{"compound": "orthorhombic Mn2C", "space_group": "Pbcn", "method": "r²SCAN", "principal EFG component V_zz at the Mn site [×10²¹ V/m²]": -3.59, "Mn-site field-gradient asymmetry parameter": 0.39, "Mn quadrupolar coupling constant C_Q (absolute value) [MHz]": 28.6, "highest NQR transition frequency for Mn [MHz]": 8.34, "principal EFG component V_zz at the C site [×10²¹ V/m²]": -0.33, "C-site field-gradient asymmetry parameter": 0.62}
{"compound": "hexagonal KZnSb", "space_group": "P63/mmc", "method": "r²SCAN+rVV10", "principal EFG component V_zz at the K site [×10²¹ V/m²]": -0.63, "K-site field-gradient asymmetry parameter": 0.00, "K quadrupolar coupling constant C_Q (absolute value) [MHz]": 0.914, "highest NQR transition frequency for K [MHz]": 0.457, "principal EFG component V_zz at the Zn site [×10²¹ V/m²]": 11.2, "Zn-site field-gradient asymmetry parameter": 0.00}
{"compound": "ScZrC", "space_group": "C2/m", "method": "r²SCAN", "principal EFG component V_zz at the Sc site [×10²¹ V/m²]": -0.61, "Sc-site field-gradient asymmetry parameter": 0.46, "Sc quadrupolar coupling constant C_Q (absolute value) [MHz]": 3.23, "highest NQR transition frequency for Sc [MHz]": 0.677, "principal EFG component V_zz at the Zr site [×10²¹ V/m²]": -1.54, "Zr-site field-gradient asymmetry parameter": 0.88}
{"compound": "BaPb4S5", "space_group": "Immm", "method": "r²SCAN+rVV10", "principal EFG component V_zz at the Ba site [×10²¹ V/m²]": -7.45, "Ba-site field-gradient asymmetry parameter": 0.70, "Ba quadrupolar coupling constant C_Q (absolute value) [MHz]": 42.5, "highest NQR transition frequency for Ba [MHz]": 22.9}
{"compound": "monoclinic K2PuF7", "space_group": "C2/c", "method": "r²SCAN+U", "principal EFG component V_zz at the K site [×10²¹ V/m²]": 1.11, "K-site field-gradient asymmetry parameter": 0.85, "K quadrupolar coupling constant C_Q (absolute value) [MHz]": 1.62, "highest NQR transition frequency for K [MHz]": 0.903}
{"compound": "FeInF6", "space_group": "P-31c", "method": "r²SCAN+U", "principal EFG component V_zz at the Fe site [×10²¹ V/m²]": -1.32, "Fe-site field-gradient asymmetry parameter": 0.00, "principal EFG component V_zz at the In site [×10²¹ V/m²]": -1.68, "In-site field-gradient asymmetry parameter": 0.00, "In quadrupolar coupling constant C_Q (absolute value) [MHz]": 31.4, "highest NQR transition frequency for In [MHz]": 5.24}
{"compound": "monoclinic AgTi2Te4", "space_group": "P2/m", "method": "r²SCAN+rVV10", "principal EFG component V_zz at the Ag site [×10²¹ V/m²]": -1.69, "Ag-site field-gradient asymmetry parameter": 0.95}
{"compound": "CaMg2Zn6", "space_group": "P6/mmm", "method": "r²SCAN", "principal EFG component V_zz at the Ca site [×10²¹ V/m²]": 0.58, "Ca-site field-gradient asymmetry parameter": 0.00, "Ca quadrupolar coupling constant C_Q (absolute value) [MHz]": 0.576, "highest NQR transition frequency for Ca [MHz]": 0.123, "principal EFG component V_zz at the Mg site [×10²¹ V/m²]": -0.18, "Mg-site field-gradient asymmetry parameter": 0.00}
{"compound": "orthorhombic La2SnP", "space_group": "Cmcm", "method": "r²SCAN+rVV10", "principal EFG component V_zz at the Sn site [×10²¹ V/m²]": -19.7, "Sn-site field-gradient asymmetry parameter": 0.01, "principal EFG component V_zz at the P site [×10²¹ V/m²]": -2.69, "P-site field-gradient asymmetry parameter": 0.06}
{"compound": "monoclinic BaLaAs2Se6", "space_group": "P21/c", "method": "r²SCAN+rVV10", "principal EFG component V_zz at the Ba site [×10²¹ V/m²]": 6.24, "Ba-site field-gradient asymmetry parameter": 0.21, "Ba quadrupolar coupling constant C_Q (absolute value) [MHz]": 35.6, "highest NQR transition frequency for Ba [MHz]": 17.9, "principal EFG component V_zz at the La site [×10²¹ V/m²]": -6.47, "La-site field-gradient asymmetry parameter": 0.87}
{"compound": "orthorhombic NaAcTi2O6", "space_group": "Imm2", "method": "r²SCAN", "principal EFG component V_zz at the Ti site [×10²¹ V/m²]": -0.21, "Ti-site field-gradient asymmetry parameter": 0.80, "Ti quadrupolar coupling constant C_Q (absolute value) [MHz]": 1.25, "highest NQR transition frequency for Ti [MHz]": 0.250}
{"compound": "Cs2MoS4", "space_group": "Pnma", "method": "r²SCAN+rVV10", "principal EFG component V_zz at the Mo site [×10²¹ V/m²]": -0.59, "Mo-site field-gradient asymmetry parameter": 0.79, "Mo quadrupolar coupling constant C_Q (absolute value) [MHz]": 0.316, "highest NQR transition frequency for Mo [MHz]": 0.087}
{"compound": "SrCa4P8", "space_group": "C2/m", "method": "r²SCAN", "principal EFG component V_zz at the Sr site [×10²¹ V/m²]": 8.13, "Sr-site field-gradient asymmetry parameter": 0.26, "Sr quadrupolar coupling constant C_Q (absolute value) [MHz]": 60.0, "highest NQR transition frequency for Sr [MHz]": 9.94}
{"compound": "Ba2Zn3AlSn4", "space_group": "P-4m2", "method": "r²SCAN", "principal EFG component V_zz at the Ba site [×10²¹ V/m²]": 2.99, "Ba-site field-gradient asymmetry parameter": 0.33, "Ba quadrupolar coupling constant C_Q (absolute value) [MHz]": 17.1, "highest NQR transition frequency for Ba [MHz]": 8.68, "principal EFG component V_zz at the Al site [×10²¹ V/m²]": -1.31, "Al-site field-gradient asymmetry parameter": 0.00}
{"compound": "orthorhombic MgPdPt", "space_group": "Pnma", "method": "r²SCAN", "principal EFG component V_zz at the Mg site [×10²¹ V/m²]": 0.41, "Mg-site field-gradient asymmetry parameter": 0.79, "Mg quadrupolar coupling constant C_Q (absolute value) [MHz]": 1.96, "highest NQR transition frequency for Mg [MHz]": 0.536, "principal EFG component V_zz at the Pd site [×10²¹ V/m²]": 3.54, "Pd-site field-gradient asymmetry parameter": 0.68}
{"compound": "orthorhombic Rh2SiAs", "space_group": "Pmn21", "method": "r²SCAN", "principal EFG component V_zz at the Si site [×10²¹ V/m²]": 3.44, "Si-site field-gradient asymmetry parameter": 0.92, "principal EFG component V_zz at the As site [×10²¹ V/m²]": -9.53, "As-site field-gradient asymmetry parameter": 0.61, "As quadrupolar coupling constant C_Q (absolute value) [MHz]": 71.7, "highest NQR transition frequency for As [MHz]": 38.0}